At the PBEsol on HSE06 geometries level, nickel substituting for aluminum in alpha-Al2O3 in R-3c (charge -1, spin 1, about C3 symmetry, nucleus: Ni with 6 O at 1.98 to 2.07 Å, part of the defect and with the most spin) (remark: transition-metal guests' couplings missed their lab check; the orbital term is left out, and may be large) shows a dipolar hyperfine parameter T for ⁶¹Ni (A_∥ = A_iso + 2T) of 2.25 MHz. At the PBEsol on HSE06 geometries level, substitutional nickel in cubic diamond (C) (charge 0, spin 1, about C3v symmetry, nucleus: Ni with 4 C at 1.76 to 1.77 Å, part of the defect and with the most spin) (remark: transition-metal guests' couplings missed their lab check; the orbital term is left out, and may be large) shows a dipolar hyperfine parameter T for ⁶¹Ni (A_∥ = A_iso + 2T) of 36.5 MHz. According to DFT-HSE06, nickel substituting for silicon in sinoite (Si2N2O) (charge -2, spin 1, about C1 symmetry, nucleus: Ni with 1 O at 1.88 Å and 3 N at 1.93 to 1.96 Å, part of the defect and with the most spin) (remark: transition-metal guests' couplings missed their lab check; the orbital term is left out, and may be large) has a dipolar hyperfine parameter T for ⁶¹Ni (A_∥ = A_iso + 2T) of 10.5 MHz.